Computed values

Ba₈IrO₂ in P1̄, no. 2, neutral Ba vacancy (V(Ba)) (9-fold site), pure-element reservoirs, 33-atom supercell by r²SCAN+D3(BJ)-ATM -> energy of formation 1.87 eV